AcRaS2 in R-3m, #166, (10-14) facet by DFT (PBEsol) -> work function 1.8 eV